DFT results

B3PAsSb (Cm) was studied in HLE17, where its mean electron effective mass equals 0.33 electron masses.

Within r2SCAN meta-GGA, Hf2SnZrSe8 (P3m1) is found to have a mean electron effective mass of 0.50 electron masses.

ZrTl3Y3Te8 (R-3m, No. 166) was studied in r2SCAN meta-GGA, where its mean electron effective mass equals 0.57 electron masses.

Within r²SCAN+rVV10+SOC, ScBiS3 (P21/m) (remark: doubtful) is found to have a mean electron effective mass of 0.64 electron masses.

CaCdZn3Se5 (Imm2) was studied in DFT (PBEsol), where its mean electron effective mass equals 0.12 electron masses.

HfGeO4 (I41/amd, No. 141) was studied in mTASK, where its mean electron effective mass equals 0.52 electron masses.

Ca4AsS2Cl (I4/mmm, No. 139) was studied in mTASK, where its mean electron effective mass equals 0.45 electron masses.

Within DFT (PBEsol), Ba2Sr4Se3Te3 (C2/m) (remark: doubtful) is found to have a mean electron effective mass of 0.36 electron masses.

Within r2SCAN meta-GGA, Ga3In2BP6 (Pmm2, No. 25) is found to have a mean electron effective mass of 0.35 electron masses.

Within DFT (PBEsol), BiBaSbO6 (P312, No. 149) is found to have a mean electron effective mass of 0.48 electron masses.

Within r2SCAN meta-GGA, TaLaCa2O6 (R-3, No. 148) is found to have a mean electron effective mass of 0.78 electron masses.

Within r2SCAN meta-GGA, Cd4Zn2MgO7 (Imm2, No. 44) is found to have a mean electron effective mass of 0.14 electron masses.

Within rMS-RPBEl, PbFr2Cl4 (I4/mmm, No. 139) is found to have a mean electron effective mass of 0.37 electron masses.

Within r2SCAN meta-GGA, Ca2C4N4Se3S (P1, No. 1) (remark: doubtful) is found to have a mean electron effective mass of 1.40 electron masses.

Within DFT (PBEsol), Pb2BaF6 (Immm, No. 71) is found to have a mean electron effective mass of 0.80 electron masses.

Within BLYP, Al4In3As7 (R3m, No. 160) is found to have a mean electron effective mass of 0.05 electron masses.